Formula & Symmetry & Theory & Result \\
\hline
Cs₂CuZnCl₆ & I4/mmm, tetragonal & r2SCAN+U+rVV10 & n(Cs 5p) per atom summed over filled states 6.0; DOS-weighted average of E − E_VBM over occupied Cs 5p states -5.93 eV; n(Cu 3d) per atom summed over filled states 9.4; DOS-weighted average of E − E_VBM over occupied Cu 3d states -3.27 eV; n(Zn 3d) per atom summed over filled states 10; DOS-weighted average of E − E_VBM over occupied Zn 3d states -5.60 eV \\
LaPd₆Al & P4/mmm, tetragonal & DFT-r2SCAN & n(Al 3p) per atom summed over filled states 1.8; DOS-weighted average of E − E_F over occupied Al 3p states -4.02 eV \\
Rb₃TiCl₄F₂ & I4/mmm, tetragonal & r2SCAN+U+rVV10 & n(F 2p) per atom summed over filled states 5.6; DOS-weighted average of E − E_VBM over occupied F 2p states -4.81 eV \\
Ra3Ga3NbSi2O14 & P321 & DFT-r2SCAN & n(Ga 4s) per atom summed over filled states 0.5; DOS-weighted average of E − E_VBM over occupied Ga 4s states -5.74 eV; n(Ga 4p) per atom summed over filled states 0.8; DOS-weighted average of E − E_VBM over occupied Ga 4p states -3.44 eV; n(Nb 4d) per atom summed over filled states 2.5; DOS-weighted average of E − E_VBM over occupied Nb 4d states -3.14 eV \\
CaAu₂GaAl & I-4m2, tetragonal & DFT-r2SCAN & n(Au 5d) per atom summed over filled states 9.6; DOS-weighted average of E − E_F over occupied Au 5d states -5.36 eV; n(Ga 4s) per atom summed over filled states 1.3; DOS-weighted average of E − E_F over occupied Ga 4s states -6.58 eV; n(Ga 4p) per atom summed over filled states 2.5; DOS-weighted average of E − E_F over occupied Ga 4p states -3.59 eV \\
Rb₂ZnNp₃O₁₂ & C2/m, monoclinic & r2SCAN+U & n(Rb 4p) per atom summed over filled states 6.0; DOS-weighted average of E − E_VBM over occupied Rb 4p states -9.56 eV; n(Zn 3d) per atom summed over filled states 9.9; DOS-weighted average of E − E_VBM over occupied Zn 3d states -4.51 eV; n(Np 6d) per atom summed over filled states 1.7; DOS-weighted average of E − E_VBM over occupied Np 6d states -3.39 eV \\
YHf₅N₆ & C2/m, monoclinic & DFT-r2SCAN & n(Y 4d) per atom summed over filled states 1.8; DOS-weighted average of E − E_F over occupied Y 4d states -4.53 eV; n(Hf 5d) per atom summed over filled states 2.3; DOS-weighted average of E − E_F over occupied Hf 5d states -4.65 eV; n(N 2p) per atom summed over filled states 4.1; DOS-weighted average of E − E_F over occupied N 2p states -5.58 eV \\
YZr₅Al₃ & P6₃/mcm, hexagonal & DFT-r2SCAN & n(Y 4d) per atom summed over filled states 2.2; DOS-weighted average of E − E_F over occupied Y 4d states -1.48 eV; n(Zr 4d) per atom summed over filled states 3.1; DOS-weighted average of E − E_F over occupied Zr 4d states -1.33 eV; n(Al 3p) per atom summed over filled states 2.4; DOS-weighted average of E − E_F over occupied Al 3p states -1.89 eV \\